crystal; symmetry; method; result
SrSn₂Sb₂; R-3m; r²SCAN+rVV10; magnetization M 0.00 μ_B/atom
LaMn₃AlN₄; P4₂/m; DFT-r2SCAN; "maximum local moment m_max 3.43 μ_B; μ_0M_s 0.00 T; absolute value of the spin polarization at EF 0.00 %; min(E_non-FM) − EFM -340 meV per magnetic atom"